Within r²SCAN on HSE06 geometries, B on C's site next to O on C's site in C in Fd-3m (charge -2, spin 1/2, about C1 symmetry, nucleus: C with 4 C at 1.53 to 1.55 Å, 2.33 Å from the atom with the most spin, the lower in isotropic coupling's size of 2 such) (remark: in a test radical the isotropic part was over 25% off the all-electron value) is found to have an isotropic ¹³C hyperfine coupling a of 43.6 MHz and an axial ¹³C hyperfine coupling b (A∥ = a + 2b) of 3.48 MHz.
A Mn-on-Si substitution in zincblende silicon carbide (3C polytype, charge -2, spin 5/2, about Td symmetry, nucleus: C with 4 Si at 1.88 to 1.90 Å, 3.61 Å from the atom with the most spin, mean of 12 alike) was studied in r²SCAN on HSE06 geometries (remark: in a test radical the isotropic part was over 25% off the all-electron value), where its isotropic ¹³C hyperfine coupling a equals 0.50 MHz and its axial ¹³C hyperfine coupling b (A∥ = a + 2b) equals 0.36 MHz.